DFT results

pyrite-type tin dioxide / a thermal average over PBEsol's bands (fitted to HSE06's) / valence-band conductivity effective mass based on HSE06 bands: 2.476 m₀
lithium metavanadate (LiVO3) (space group C2/c, monoclinic), (110) slab / r2SCAN / ionization energy: 7.8 eV
rhodium vanadate (RhVO4) (space group Pnc2, orthorhombic) / r²SCANh / formation energy per atom: -1.8 eV/atom
B2 cesium hydride / r2SCAN / magnetic moment per atom: 0.0 μ_B/atom
Ca2CdBi2 (space group Pm, monoclinic) / HSE06 / calculated minimum direct band gap: 0.14 eV
Cu3TiTa3O11 (space group C2, monoclinic) / r²SCAN+U / density ρ: 7.65 g/cm^3 / energy relative to the most stable decomposition products: 44 meV/atom
Ti2B2C (space group P63/mmc, hexagonal) / PBEsol / density ρ: 4.77 g/cm^3 / energy relative to the most stable decomposition products: 6 meV/atom / electronic DOS g(EF): 0.10 per eV per atom
(11-21)-oriented CaCu4Au surface (space group P-6m2, hexagonal) / r2SCAN / surface energy σ: 1.2 J m-2
YGe3 (space group Cmcm, orthorhombic) / r²SCAN+rVV10 / cell volume per atom: 20 Å³ per atom
CoNiPt (space group Ama2, orthorhombic) / PBEsol / lowest principal resistivity ρ_min at 300 K (phonon scattering only): 3.70 μΩ cm / average phonon-limited current spin polarization: 88 % / magnitude of the average transport spin polarization (electron–phonon scattering only): 88 % / maximum spin polarization of the phonon-limited current over all directions: 95 %
Sn(TeO3)2 (space group P21/c) / r²SCAN+rVV10 / magnetic moment per atom: 0.0 μ_B/atom
BaGeSe2 (space group Cc) / HSE06 / calculated minimum direct band gap: 2.39 eV / bandgap calculated with spin–orbit coupling (SOC): 2.22 eV
LiGd3W3SiO16 (space group P-4) / r²SCAN, with HSE06's ε∞ / highest optical phonon frequency for q → 0 including the nonanalytic term: 943 cm-1
BiSiSe3 (space group R-3, rhombohedral) / HSE06+D3 / formation energy per atom: -0.5 eV/atom
La6Ir3O (space group Cmc21) / phonons alone in r²SCAN, at 300 K / electron mean free path λ at 300 K (r2SCAN): 2.0 nm
titanium carbide (TiC) (space group P63/mmc, hexagonal) / r2SCAN / modulus of elasticity in shear: 153 GPa / Young's modulus (Y): 383 GPa; vs expt.: TiC (Fm-3m): shear modulus = 187 GPa (single-crystal shear modulus on the glide plane); TiC (phase not stated): Young's modulus = 450 GPa (fibre, tensile modulus)
In18O19 (space group Imm2, orthorhombic), temperature: 900, bands: hse06, carriers: electrons, doping: 19 / strained cells' levels (r²SCAN, without spin-orbit coupling) / electron deformation potential: 6.8 eV
PtAsP (space group P213, cubic) / HSE06 / calculated energy band gap: 1.2 eV
Hf2Pt2InSb (space group P-4m2, tetragonal) / PBEsol / formation energy per atom: -0.9 eV/atom
MnZr(BO3)2 (space group R-3, rhombohedral) / r²SCAN+U / modulus of elasticity in shear: 67 GPa / Young's modulus (Y): 174 GPa
Ca9Pd (space group Cmcm, orthorhombic) / r2SCAN / formation energy per atom: -0.2 eV/atom
GaVO4 (space group P-1) / r2SCAN / magnetic moment per atom: 0.0 μ_B/atom
ilmenite-type CuVO3 (space group R-3, rhombohedral), gap: G0W0, wavelength: 589, thickness: 30 / r²SCAN+U with independent particles and G0W0's gap, where absorption reaches 1 per μm (remark: by direct transitions alone, 0.08 eV above the indirect gap) / E(α = 1 μm⁻¹): 0.54 eV
LaNiO2(O2) (space group P-1) / r²SCAN+U / density ρ: 5.62 g/cm^3 / energy relative to the most stable decomposition products: 169 meV/atom